Calculated properties

According to DFT-LDA, Sc3Ti2N3O4 in I-4m2 has an average electron effective mass of 0.52 m_e.
According to GLLB-SC, PbCdTe2 in P3m1 has an average electron effective mass of 0.35 m_e.
At the DFT (PBEsol) level, La2ScAlO6 in P4/mmm shows an average electron effective mass of 0.58 m_e.
According to DFT (PBEsol), CdZnSiO₄ in Pmma has an average electron effective mass of 0.22 m_e.
According to MS2, InAl₂GaPAs₃ in Pm ((001) biaxial strain, ε_∥ = +1.5%, ε_⊥ = 0) (remark: doubtful) has an average electron effective mass of 0.11 m_e.
At the DFT (PBE) level, Ca₂TiSnO₆ in P4/mmm (remark: doubtful) shows an average electron effective mass of 0.67 m_e.
At the DFT-LDA level, Cs₂PbGeCl₆ in P4/mmm shows an average electron effective mass of 0.27 m_e.
According to DFT-LDA, AlB₃N₄ in Amm2 has an average electron effective mass of 0.86 m_e.
At the r²SCAN+rVV10 level, Ge4SSe3 in Cc shows an average electron effective mass of 0.26 m_e.
At the DFT (PBE) level, Ba₃Zr₂SnO₉ in Cmmm (pressure: 10 GPa) shows an average electron effective mass of 0.85 m_e.
According to TASK, GaBSb₂ in P4̄m2 (remark: doubtful) has an average electron effective mass of 0.07 m_e.
According to rev-vdW-DF2, MgPb₃O₄ in I4mm (biaxially strained by +1.5% in the (001) plane) has an average electron effective mass of 0.47 m_e.
According to DFT-LDA, Mg2PtO4 in Imma (-2.25% uniaxial strain along [001]) has an average electron effective mass of 0.72 m_e.
At the DFT-LDA level, Na₄SnS₄ (sodium tetrathiostannate) in P4̄2₁c (under uniaxial strain of +2% in the [110] direction, other dimensions fixed) shows an average electron effective mass of 0.28 m_e.
According to DFT (PBEsol), rhombohedral aluminum fluoride has an average electron effective mass of 0.54 m_e.
According to rev-vdW-DF2, a free-standing 2D crystal of PtPdS₄ (biaxial in-plane strain ε = +3%) has an average electron effective mass of 0.41 m_e.
According to revTPSS, Na₃NbS₄ in I4̄3m has an average electron effective mass of 1.14 m_e.
At the DFT (PBEsol) level, Ga2AlPAs2 in C2 (+1.5% biaxial strain in the (001) plane) shows an average electron effective mass of 0.08 m_e.
According to DFT-LDA, Cu2InAlTe4 in I-4 has an average electron effective mass of 0.07 m_e.
According to DFT-LDA, SnZrGe₂O₈ in Pmm2 has an average electron effective mass of 0.22 m_e.
According to r²SCAN+D3(BJ)-ATM, In₂Ga₂AlAs₅ in R3m has an average electron effective mass of 0.04 m_e.
According to SCAN, SnSi₂CO₈ in P4̄m2 has an average electron effective mass of 0.74 m_e.
At the PBE+D3(BJ) level, Cs₂Ge₂Br₃I₃ in Cm shows an average electron effective mass of 0.11 m_e.
According to r2SCAN meta-GGA, a free-standing 2D crystal of GeSnS₂Se₂ (uniaxial strain of +2.4% parallel to the shortest primitive vector) has an average electron effective mass of 0.36 m_e.